Computed values

Formula	System	Theory	Remark	Result
ScCp adsorbed on Al/Sc-terminated Al3Sc(111) precovered with 13.8 Al per nm²	supercell area of 1.16 nm²	rev-vdW-DF2	-	Bader charge on the adsorbate (net) 0.83 e; change in surface work function after adsorption -0.39 eV; highest adsorbate normal-mode frequency (harmonic approximation) 3143 1/cm
bare (0001) face of ruthenium	reaction Ru(chd)(CO)3 → Ru(chd)(CO)3* (between the inhibitors; Ru(chd)(CO)3 = tricarbonyl(1,3-cyclohexadiene)ruthenium) at a full inhibitor layer of trimethoxy(propyl)silane (bound by Si(nPr)(OMe)3 → SiC6H15O3* + ½ H2; 1.9 per nm²), surface cell area 1.57 nm²	r²SCAN+rVV10	not checked against measurements; the inhibitors move aside, over an unknown barrier	reaction energy to the adsorbed products, relative to the separated reactants -2.22 eV
the gas-phase reaction GeMeCl3 → GeMeCl2 + Cl	-	a collision-limit estimate on PBE0-D3(BJ)	not checked against measurements	log₁₀ of the upper-bound high-pressure-limit rate coefficient in s⁻¹ at 200 °C -25.1; log₁₀ of the upper-bound high-pressure-limit rate coefficient in s⁻¹ at 300 °C -17.6; log₁₀ of the upper-bound high-pressure-limit rate coefficient in s⁻¹ at 400 °C -12.4
Si(100)-(2×1):Cl with one Cl per dimer atom	reaction B2H6 → B2H5* + H* (opening one of the surface's Si-Si bonds), 1.18 nm² slab cell, gas phase at 10 Pa	transition-state theory on optB88-vdW//r²SCAN+rVV10	r2SCAN+rVV10 missed its lab check on sticking probabilities; with estimated vibrations	log10 of the forward rate constant from the adsorbed state (s⁻¹) at 250 °C -12.1
bare amorphous InGaZnO4	C atom (bonded to 3 C and Ru; one of 2 alike) of intact adsorbed Ru(EtCp)2, coverage 0.86 per nm²	r²SCAN ΔSCF on r²SCAN+rVV10 geometries	its lab check passed, but had no case like this; one small patch, and a learned potential made the glass; a bond of the surface opens	binding energy Eb of the carbon 1s level with respect to the vacuum level of the surface without adsorbates (calibrated to one measured line) 291.35 eV
amorphous SiO2 with 4.1 OH per nm²	reaction Si(OH)(OtBu)3 → C12H27O4Si* + H* (by O-H scission, opening one of the surface's Si-O bonds; Si(OH)(OtBu)3 = tris(tert-butoxy)(hydroxy)silane), 1.45 nm² cell	r²SCAN+rVV10	one patch of a glass that a learned potential made; the slab has a lower form	Bader charge of the reacting Si atom at the transition state 3.36 e; Bader charge of the reacting H atom at the transition state 0.66 e
the reaction SiHF* → SiF* + H* on Si-terminated NbSi2(10-12)	-	optB88-vdW//rev-vdW-DF2	not checked against measurements; the surface itself rearranges	energy change of the surface reaction, each species adsorbed on its own -0.26 eV
Zn solute at the fcc Cu Σ3 (111)[1-10] STGB (coherent twin)	on Cu sites, solute coverage 3.01 atoms/nm²	r2SCAN	the solute's site lies off the boundary plane	shortest Zn-Cu contact 2.53 Å; Bader charge of the Zn solute 0.24 e; expansion normal to the boundary relative to the clean boundary 0.03 Å